DFT results

Crystal & Space group & Theory & Result \\
\hline
Ag2Ca2Si & C2/c & r2SCAN & average Bader charge of Ca 1.37 e; average Bader charge of Ag -0.82 e; average Bader charge of Si -1.09 e \\
PtB & I4/mmm & r2SCAN & average Bader charge of Pt -0.37 e; average Bader charge of B 0.37 e \\
Ca3Pt3Cu & Cmcm & r2SCAN & average Bader charge of Ca 1.38 e; average Bader charge of Pt -1.36 e; average Bader charge of Cu -0.07 e \\
LiOH·H2O & C2/m & r²SCAN+rVV10 & average Bader charge of Li 0.89 e; average Bader charge of O -1.36 e; average Bader charge of H 0.61 e \\